Calculations on [Ga(C₂H₄NO₂)₃] (solvent: water) (octahedral, singlet, ligand bound by 3 amine N and 3 carboxyl O; ligand, in any protonation state: glycinate) with B3LYP-D4/C-PCM with 12 explicit outer waters yield a mean bond length from Ga to the ligand's carboxyl O of 2.012 Å, a mean bond length from Ga to the ligand's amine N of 2.065 Å, a number of hydrogen bonds donated to the outer waters of 6 and a number of hydrogen bonds accepted from the outer waters of 7.